FeKLa2O6 (R-3) was studied in r2SCAN+rVV10, where its mean electron mass equals 1.96 electron masses.
Within MACE-MPA-0 (machine-learned potential), BGaInP3 (P3m1) is found to have a shear modulus (Hill average) of 33.00 GPa, a Young's modulus (Hill average) of 86.63 GPa, an elastic constant C11 of 110.3 GPa, an elastic constant C12 of 49.02 GPa, an elastic constant C13 of 54.08 GPa and an elastic constant C33 of 174.9 GPa.
Within r2SCAN, InN4Sc2Y (C2/m) is found to have a computed band gap of 1.33 eV.
CaI4Sr (Cmmm) was studied in PBEsol, where its computed band gap equals 3.40 eV.
Within r2SCAN, GeHNa (P2_1/m) is found to have a mean distance from the Ge site to its first shell of neighbours of 1.612 Å.
BaCa2CuSr (P4/mmm) was studied in rMS-RPBEl, where its volume equals 44.6 Å³ per atom.
Cd3MgTe4 (P3m1) was studied in GW (G0W0 from r2SCAN), where its computed band gap equals 2.07 eV.
AgAl3Au5Zr3 (Imm2) was studied in PBEsol, where its computed band gap equals 0.00 eV.
BaPdTe (I4_1md) was studied in r2SCAN, where its lowest optical phonon at the zone centre (negative if imaginary) equals 47.65 cm⁻¹, its mean lattice thermal conductivity at 300 K equals 1.999 W/(m K), its lattice thermal conductivity across the c axis at 300 K equals 2.056 W/(m K), its lattice thermal conductivity along the c axis at 300 K equals 1.887 W/(m K) and its mean lattice thermal conductivity at 300 K with a single isotope of each element equals 2.016 W/(m K).
GaV (Cmcm) was studied in PET-OMat-S (machine-learned potential), where its volume equals 14.3 Å³ per atom.
Ag2Al (I4/mmm) was studied in SevenNet-0 (machine-learned potential), where its volume equals 17.0 Å³ per atom.
C2Hf4InP (P-6m2) was studied in PET-MAD-S 1.6 (machine-learned potential), where its energy of formation equals -1.07 eV per atom.
Within SCAN+rVV10, MgNbPt2 (P4/mmm) is found to have a volume of 15.2 Å³ per atom.
Ag3Al2Au3GaY3 (Imm2) was studied in vdW-DF-cx, where its density of states within about 0.4 eV of the Fermi level equals 0.378 states/eV per atom.
Within HSE12, Ca2Cs4S3Te (Cm) is found to have a volume of 41.3 Å³ per atom.
Within r2SCAN, NiGe (I41/amd) is found to have a density of states within about 0.2 eV of the Fermi level of 0.681 states/eV per atom, a mean Fermi velocity of 3.999 10⁵ m/s, a Drude plasma energy (mean over directions) of 5.718 eV, a Drude plasma energy (in the basal plane) of 6.097 eV, a Drude plasma energy (along c) of 4.871 eV and a resistivity times mean free path, ρλ (mean over directions) of 7.819 10⁻¹⁶ Ω m².
FePt5 (Cmmm) was studied in PBEsol, where its longitudinal speed of sound in a polycrystal equals 4.488 km/s, its transverse speed of sound in a polycrystal equals 2.202 km/s and its elastic Debye temperature equals 301.5 K.
FeInIrZr (F-43m) was studied in HSE06, where its computed band gap equals 1.00 eV.
Within PBEsol, Cs4H4S3Se (Cm) is found to have a volume of 30.3 Å³ per atom.
Within PET-OMAD-S (machine-learned potential), Al3Ga5N8 (R3m) is found to have a mean lattice thermal conductivity at 300 K of 101.0 W/(m K), a lattice thermal conductivity across the c axis at 300 K of 125.7 W/(m K), a lattice thermal conductivity along the c axis at 300 K of 51.52 W/(m K) and a mean lattice thermal conductivity at 300 K with a single isotope of each element of 112.6 W/(m K).
Within PBEsol, Na2LiAg3C6 (R32) is found to have an energy of formation of 0.49 eV per atom.
rhombohedral As2Te3 (-3% strain applied along the [0001] axis) was studied in LDA, where its energy relative to the unstrained cell equals 3.049 meV/atom and its uniaxial stress, positive in tension equals -1.209 GPa.
Within GW (G0W0 from PBE), AgCNO (Cmcm) is found to have a computed smallest direct gap of 3.583 eV.
CaOsPtSi2 (I-4m2) was studied in r2SCAN, where its energy of formation equals -0.84 eV per atom.
CuS4W (P2/c) was studied in PBEsol, where its mean distance from the S site to its first shell of neighbours equals 2.350 Å.
CuRh3 (P4/mmm) was studied in PBEsol, where its bulk modulus equals 253 GPa.
InO8Sc3Sr2 (Cm) was studied in BLYP (remark: doubtful: it includes the strain energy of another functional's geometry), where its energy of formation equals -3.09 eV per atom.
K2PbSeSO8 (R3m) was studied in LDA, where its volume equals 13.6 Å³ per atom.
Within MACE-MPA-0 (machine-learned potential), BeMg4Se3Te2 (Imm2) is found to have a lowest optical phonon at the zone centre (negative if imaginary) of 34.43 cm⁻¹.
Within PET-OMat-S (machine-learned potential), GeIrLaN (P4/nmm) is found to have a shear modulus (Hill average) of 62.91 GPa, a Young's modulus (Hill average) of 164.2 GPa, an elastic constant C11 of 187.3 GPa, an elastic constant C12 of 100.9 GPa, an elastic constant C13 of 106.6 GPa and an elastic constant C33 of 283.2 GPa.
Al2As5BGa2 (R3m) was studied in PET-OMat-S+D3(BJ) (machine-learned potential), where its shear modulus (Hill average) equals 43.23 GPa, its Young's modulus (Hill average) equals 109.4 GPa, its elastic constant C11 equals 137.3 GPa, its elastic constant C12 equals 48.36 GPa, its elastic constant C13 equals 40.49 GPa and its elastic constant C33 equals 168.4 GPa.
Ti4W (I4/m) was studied in PBEsol, where its lowest optical phonon at the zone centre (negative if imaginary) equals 95.85 cm⁻¹.